- KTl2F3 in Immm: r²SCAN first-neighbor distance r(K–F) 2.64 Å, first-neighbor distance r(Tl–F) 2.73 Å
- RbBiBeS₃ in P2₁/m: r2SCAN+rVV10 first-neighbor distance r(Be–S) 2.10 Å, first-neighbor distance r(Bi–S) 2.62 Å, first-neighbor distance r(Rb–S) 3.31 Å
- Ca₄IrIn in P-1: r²SCAN dNN(Ir–Ir) 2.62 Å, first-neighbor distance r(Ca–Ir) 2.89 Å, first-neighbor distance r(Ca–In) 3.29 Å
- antiperovskite Sr₃SnO in Pm-3m: r2SCAN+rVV10 first-neighbor distance r(Sr–O) 2.56 Å, first-neighbor distance r(Sr–Sn) 3.62 Å
- Y3ZrIn4 in P4/mmm: r²SCAN dNN(In–In) 3.10 Å, first-neighbor distance r(Zr–In) 3.10 Å, first-neighbor distance r(Y–In) 3.24 Å
- Ti₂MoAl₃ in Cmmm: r²SCAN first-neighbor distance r(Ti–Mo) 2.70 Å, dNN(Al–Al) 2.72 Å
- Rb3Tl2I5 in C2/m: r2SCAN+rVV10 first-neighbor distance r(Tl–I) 3.51 Å, first-neighbor distance r(Rb–I) 3.58 Å
- GdScO₃ in Imma: r²SCAN first-neighbor distance r(Sc–O) 2.07 Å, first-neighbor distance r(Gd–O) 2.24 Å
- NaCe₂Ag₃S₆ in C2/m: r²SCAN first-neighbor distance r(Ag–S) 2.53 Å, first-neighbor distance r(Ce–S) 2.60 Å, first-neighbor distance r(Na–S) 2.82 Å
- Ti₂NiIn in P4/mmm: r²SCAN first-neighbor distance r(Ti–Ni) 2.61 Å, dNN(In–In) 2.89 Å
- CaLaNi₁₇ in R3m: r²SCAN dNN(Ni–Ni) 2.34 Å, first-neighbor distance r(Ca–Ni) 2.92 Å, first-neighbor distance r(La–Ni) 2.96 Å
- AgHg₂PaI₆ in P-3m1: r2SCAN+rVV10 first-neighbor distance r(Pa–I) 2.95 Å, first-neighbor distance r(Ag–I) 3.00 Å, first-neighbor distance r(Hg–I) 4.09 Å